Calculated properties

- LiCoAlF6 (P42nm), double counting: following, kelvin: 600: PBEsol+DMFT at 600 K, paramagnetic largest long-time local moment (z component, paramagnetic DMFT) 2.9 μB, largest DMFT instantaneous on-site magnetic moment (z component) 2.96 μB
- Br1 Cr1 Te1 (Pmmn): r²SCAN+rVV10 (remark: the magnetic order is undecided) largest site-resolved magnetic moment 3.06 μB, spontaneous magnetization 0.45 T, magnitude of the spin polarization at the Fermi level 66 %, energy gain of the FM state over the most stable alternative spin configuration 1 meV per magnetic atom
- La1 Os1 Si3 (I4mm): r²SCAN ρ 7.48 g cm⁻³, E_coh per atom 5.88 eV per atom, DOS at the Fermi level 0.37 per eV per atom
- Ba2FeIF6 (P4/mmm): r²SCAN with spin-orbit coupling in second variation orbital contribution μ_L to the moment of the most magnetic atom in r²SCAN 0.078 μB
- ZnMnF5 (C2/c): r²SCAN+U volume per atom 13 Å^3/atom
- Fe1 Ga5 Sc1 (P4/mmm): r²SCAN volume per atom 16 Å^3/atom
- C2 Ta3 (Fddd): GGA-PBE ΔH_f -0.6 eV per atom
- Al1 Pt4 Y1 (Pmma): r²SCAN volume per atom 18 Å^3/atom
- B2 C1 Ce1 Co2 (I4/mmm): r²SCAN bulk modulus 213 GPa
- Na3Li2Mn6P6 (Cmm2): GGA-PBE volume per atom 18 Å^3/atom
- Al8 Mn1 Ti4 (Cmmm): r²SCAN ΔH_f -0.4 eV per atom
- Nb1 S2 Sc1 (P2₁/m): r²SCAN bulk modulus 126 GPa